Simulation summary

Formula	Symmetry	Case	Method	M_tot(with vacancy) − M_tot(pristine) [μ_B]
Ba8Bi5Mg3O24	Pm-3m	neutral O vacancy	DFT-r2SCAN	0.00
monoclinic Hf₄Nb₂Pt₆In₄SnSb	C2	neutral vacant indium site	DFT-r2SCAN	0.00